{"compound": "c-elemental silicon", "system": "Taᵢ, most stable geometry for each charge state", "method": "DFT-HSE06", "ΔV_rel (q = +2, E_F = E_V) [Å^3]": 11.4, "relaxation volume in charge state +2 with the Fermi level at the conduction band minimum [Å^3]": 5.7, "dE_f/dε_∥ ((001) biaxial strain, tension positive, charge state +2, E_F = E_VBM) [meV/%]": -88, "strain sensitivity of the charged-state formation energy at the VBM, q = +2, uniaxial tensile stress along [110], signed per unit tensile strain [meV/%]": -41}
{"compound": "HfZrO4", "space_group": "Pc", "system": "F on O's site next to W on Hf's site, an ordered alloy, in its lowest form at each charge", "method": "DD-r2SCAN", "remark": "not checked against measurements", "ΔV_rel (q = +1, E_F = E_V) [Å^3]": -1.9, "relaxation volume in charge state +1 with the Fermi level at the conduction band minimum [Å^3]": 0.2}
{"compound": "Ag", "space_group": "Fm-3m", "system": "Pd on Ag's site", "method": "DFT-r2SCAN", "remark": "the same calculation in PBEsol missed its lab check", "relaxation volume [Å^3]": -3.1, "slope of the defect formation energy versus biaxial strain in the (111) plane (tensile positive) [meV/%]": 22, "slope of defect formation energy vs. axial tensile strain, uniaxial stress in the [100] direction [meV/%]": 3}
{"compound": "wurtzite aluminium nitride", "system": "C_N-Hᵢ, most stable geometry for each charge state", "method": "DD-r2SCAN", "remark": "the pair may not be bound; not checked against measurements", "ΔV_rel (q = -2, E_F = E_V) [Å^3]": 8.8, "relaxation volume in charge state -2 with the Fermi level at the conduction band minimum [Å^3]": -5.3, "dE_f/dε_∥ ((001) biaxial strain, tension positive, charge state -2, E_F = E_VBM) [meV/%]": -347, "rate of change of the formation energy with uniaxial-stress tensile strain along [100], q = -2, Fermi energy at the valence band edge, lowest value over orientations [meV/%]": -125, "maximum strain derivative of the defect formation energy over orientations, uniaxial tension along [100], charge state -2, Fermi level at the VBM [meV/%]": -121}
{"compound": "wurtzite gallium(III) nitride", "system": "Li_Ga-O_N, most stable geometry for each charge state", "method": "DD-r2SCAN", "remark": "not checked against measurements", "ΔV_rel (q = -1, E_F = E_V) [Å^3]": 0.3, "relaxation volume in charge state -1 with the Fermi level at the conduction band minimum [Å^3]": -5.8, "dE_f/dε_∥ ((001) biaxial strain, tension positive, charge state -1, E_F = E_VBM) [meV/%]": 8, "rate of change of the formation energy with uniaxial-stress tensile strain along [100], q = -1, Fermi energy at the valence band edge, lowest value over orientations [meV/%]": 0, "maximum strain derivative of the defect formation energy over orientations, uniaxial tension along [100], charge state -1, Fermi level at the VBM [meV/%]": 8}
{"compound": "monoclinic hafnium dioxide", "space_group": "P2₁/c", "system": "Mn_Hf, most stable geometry for each charge state", "method": "DFT-r2SCAN", "remark": "not checked against measurements", "ΔV_rel (q = -2, E_F = E_V) [Å^3]": 5.0, "relaxation volume in charge state -2 with the Fermi level at the conduction band minimum [Å^3]": 3.2}
{"compound": "W", "space_group": "Im-3m", "system": "Nb on W's site", "method": "DFT-r2SCAN", "remark": "the same calculation in PBEsol missed its lab check", "relaxation volume [Å^3]": 1.6, "slope of the defect formation energy versus biaxial strain in the (110) plane (tensile positive) [meV/%]": -39, "slope of defect formation energy vs. axial tensile strain, uniaxial stress in the [100] direction [meV/%]": -15}
{"compound": "4H-carborundum", "space_group": "P6₃mc", "system": "Sn_Si-V_Si, most stable configuration on the diffusion path", "method": "DFT-r2SCAN", "remark": "a rival form or path lies close; not checked against measurements", "ΔV_rel (q = -2, E_F = E_V) [Å^3]": 13.1, "relaxation volume in charge state -2 with the Fermi level at the conduction band minimum [Å^3]": 12.4}
{"compound": "β-trisilicon tetranitride", "system": "Oᵢ-Oᵢ, most stable geometry for each charge state", "method": "DFT-r2SCAN", "remark": "not checked against measurements", "relaxation volume in charge state 0 [Å^3]": 12.8, "rate of change of formation energy with (001) in-plane biaxial tensile strain at charge 0 [meV/%]": -278, "strain derivative of the defect formation energy for uniaxial stress along [100] (tensile strain positive), charge state 0, minimum over defect orientations [meV/%]": -124, "strain derivative of the defect formation energy for uniaxial stress along [100] (tensile strain positive), charge state 0, maximum over defect orientations [meV/%]": -16}
{"compound": "zinc-blende GaAs", "space_group": "F-43m", "system": "As on Ga's site, in its lowest form at each charge", "method": "DFT-HSE06", "ΔV_rel (q = +1, E_F = E_V) [Å^3]": 8.2, "relaxation volume in charge state +1 with the Fermi level at the conduction band minimum [Å^3]": 26.9, "dE_f/dε_∥ ((001) biaxial strain, tension positive, charge state +1, E_F = E_VBM) [meV/%]": -42, "strain sensitivity of the charged-state formation energy at the VBM, q = +1, uniaxial tensile stress along [110], signed per unit tensile strain [meV/%]": -21}
{"compound": "zinc blende SiGe", "space_group": "F4̄3m", "system": "N_Si, ordered alloy, ground-state structure in each charge state", "method": "DFT-r2SCAN", "remark": "not checked against measurements", "ΔV_rel (q = +1, E_F = E_V) [Å^3]": -20.2, "relaxation volume in charge state +1 with the Fermi level at the conduction band minimum [Å^3]": -23.0, "dE_f/dε_∥ ((001) biaxial strain, tension positive, charge state +1, E_F = E_VBM) [meV/%]": 138, "strain sensitivity of the charged-state formation energy at the VBM, q = +1, uniaxial tensile stress along [110], signed per unit tensile strain [meV/%]": 67}
{"compound": "bixbyite indium sesquioxide", "space_group": "Ia3̄", "system": "Tc_In, most stable geometry for each charge state", "method": "DFT-r2SCAN", "remark": "not checked against measurements", "ΔV_rel (q = +3, E_F = E_V) [Å^3]": 1.3, "relaxation volume in charge state +3 with the Fermi level at the conduction band minimum [Å^3]": 17.5}
{"compound": "hafnon (hafnium orthosilicate)", "system": "F_O-Hᵢ, most stable geometry for each charge state", "method": "DFT-r2SCAN", "remark": "the pair may not be bound; not checked against measurements", "ΔV_rel (q = +2, E_F = E_V) [Å^3]": 3.4, "relaxation volume in charge state +2 with the Fermi level at the conduction band minimum [Å^3]": 11.4, "dE_f/dε_∥ ((001) biaxial strain, tension positive, charge state +2, E_F = E_VBM) [meV/%]": -56, "rate of change of the formation energy with uniaxial-stress tensile strain along [100], q = +2, Fermi energy at the valence band edge, lowest value over orientations [meV/%]": -27, "maximum strain derivative of the defect formation energy over orientations, uniaxial tension along [100], charge state +2, Fermi level at the VBM [meV/%]": -26}
{"compound": "α-aluminium oxide", "space_group": "R3̄c", "system": "V_Al-Hᵢ, most stable geometry for each charge state", "method": "DD-r2SCAN", "remark": "not checked against measurements", "ΔV_rel (q = -2, E_F = E_V) [Å^3]": 4.2, "relaxation volume in charge state -2 with the Fermi level at the conduction band minimum [Å^3]": -11.9, "dE_f/dε_∥ ((001) biaxial strain, tension positive, charge state -2, E_F = E_VBM) [meV/%]": -241, "rate of change of the formation energy with uniaxial-stress tensile strain along [100], q = -2, Fermi energy at the valence band edge, lowest value over orientations [meV/%]": -104, "maximum strain derivative of the defect formation energy over orientations, uniaxial tension along [100], charge state -2, Fermi level at the VBM [meV/%]": -56}
{"compound": "germanium (Ge)", "space_group": "Fd3̄m", "system": "substitutional P on the Ge site at the (111) extrinsic stacking fault, defect charge 0, associated charge carrier included, high-doping limit", "method": "r2SCAN (VASP)", "relaxation volume far from the fault [Å^3]": 2.0}
{"compound": "fluorite-type cobalt disilicide", "system": "Hf_Co", "method": "RPBE", "remark": "not checked against measurements", "relaxation volume [Å^3]": 17.0, "minimum dE_f/dε over defect orientations for biaxial tensile strain in the (001) plane [meV/%]": -415, "upper bound over defect orientations of the formation energy change per unit tensile biaxial strain in the (001) plane [meV/%]": 4, "strain derivative of the defect formation energy for uniaxial stress along [100] (tensile strain positive), minimum over defect orientations [meV/%]": -128, "strain derivative of the defect formation energy for uniaxial stress along [100] (tensile strain positive), maximum over defect orientations [meV/%]": 130}
{"compound": "Os2Al3", "space_group": "I4/mmm", "system": "Al on Os's site", "method": "DFT-r2SCAN", "relaxation volume in a 245-site supercell [Å^3]": 3.8, "distance from the point-defect atom to the closest aluminum atom [Å]": 2.68, "off-center displacement of the Al defect atom [Å]": 0.15, "Bader charge of the Al defect atom [e]": 0.83}
{"compound": "HfN", "space_group": "Fm-3m", "system": "F migration by the interstitial mechanism, at the highest saddle for diffusion in three dimensions, F next to 2 Hf and 2 N", "method": "DFT-r2SCAN", "remark": "rough, from a coarse k-mesh", "relaxation volume [Å^3]": 15.0}
{"compound": "δ-titanium mononitride", "system": "Hᵢ, most stable configuration on the diffusion path", "method": "DFT-PBEsol", "remark": "a rival form or path lies close; not checked against measurements", "relaxation volume [Å^3]": 2.6}
{"compound": "m-zirconium oxide", "system": "Cr_Zr, most stable geometry for each charge state", "method": "DFT-HSE06", "remark": "not checked against measurements", "ΔV_rel (q = -1, E_F = E_V) [Å^3]": -3.3, "relaxation volume in charge state -1 with the Fermi level at the conduction band minimum [Å^3]": -2.7}
{"compound": "β-Ga2O3", "space_group": "C2/m", "system": "W on Ga's site, in its lowest form at each charge", "method": "DFT-r2SCAN", "remark": "not checked against measurements", "ΔV_rel (q = +1, E_F = E_V) [Å^3]": 5.5, "relaxation volume in charge state +1 with the Fermi level at the conduction band minimum [Å^3]": 12.7}
{"compound": "α-quartz silicon dioxide", "system": "C_Si-V_O, most stable geometry for each charge state", "method": "DFT-HSE06", "remark": "depends on the cell's size; not checked against measurements", "ΔV_rel (q = -2, E_F = E_V) [Å^3]": -17.7, "relaxation volume in charge state -2 with the Fermi level at the conduction band minimum [Å^3]": -51.3, "dE_f/dε_∥ ((001) biaxial strain, tension positive, charge state -2, E_F = E_VBM) [meV/%]": 41, "rate of change of the formation energy with uniaxial-stress tensile strain along [100], q = -2, Fermi energy at the valence band edge, lowest value over orientations [meV/%]": -38, "maximum strain derivative of the defect formation energy over orientations, uniaxial tension along [100], charge state -2, Fermi level at the VBM [meV/%]": 75}
{"compound": "zinc-blende GaP", "space_group": "F-43m", "system": "vacancy of Ga next to interstitial H, in its lowest form at each charge", "method": "DD-r2SCAN", "remark": "not checked against measurements", "relaxation volume in charge state 0 [Å^3]": -2.6, "rate of change of formation energy with (001) in-plane biaxial tensile strain at charge 0 [meV/%]": 17, "strain derivative of the defect formation energy for uniaxial stress along [110] (tensile strain positive), charge state 0, minimum over defect orientations [meV/%]": -8, "strain derivative of the defect formation energy for uniaxial stress along [110] (tensile strain positive), charge state 0, maximum over defect orientations [meV/%]": 25}
{"compound": "alpha-moly disilicide", "system": "V_Si", "method": "DFT-r2SCAN", "remark": "not checked against measurements", "relaxation volume [Å^3]": -3.2, "slope of the defect formation energy versus biaxial strain in the (001) plane (tensile positive) [meV/%]": 257, "slope of defect formation energy vs. axial tensile strain, uniaxial stress in the [100] direction [meV/%]": 98}